Computed values

## Al12 As23 Ga11 Ge2 (P3m1, no. 156)
r2SCANh results
calculated electronic band gap Eg with SOC included: 0.76 eV
density ρ: 4.50 g/cm³
energy above the lowest-energy combination of other phases: 37 meV atom⁻¹

## Ag1 Ga2 Mg1 Na1 S6 Zn1 (C2, no. 5)
hybrid DFT (HSE06) results
calculated electronic band gap Eg with SOC included: 2.79 eV
energy above the lowest-energy combination of other phases: 51 meV atom⁻¹

## As7 Mg16 N24 Tc1 (Pm, no. 6)
r2SCANh results
calculated electronic band gap Eg with SOC included: 1.23 eV
density ρ: 3.85 g/cm³
energy above the lowest-energy combination of other phases: 69 meV atom⁻¹

## Mg3ZrSn4I18 (P3)
hybrid DFT (HSE06) results
calculated electronic band gap Eg with SOC included: 2.05 eV
density ρ: 4.30 g/cm³
energy above the lowest-energy combination of other phases: 7 meV atom⁻¹

## Mg11ZnSe12 (P3m1)
hybrid DFT (HSE06) results
calculated electronic band gap Eg with SOC included: 2.54 eV

## Ge1 Mg31 S8 Te24 (Cmm2, no. 35)
HSEsol results
calculated electronic band gap Eg with SOC included: 1.41 eV
density ρ: 3.57 g/cm³
energy above the lowest-energy combination of other phases: 60 meV atom⁻¹

## Dy31 O48 Sb1 (R3, no. 146)
hybrid DFT (HSE06) results
remark: 4f levels left out
calculated electronic band gap Eg with SOC included: 3.85 eV

## Au1 Ba24 In16 P31 (P1, no. 1)
DFT (r2SCAN) results
calculated electronic band gap Eg with SOC included: 0.62 eV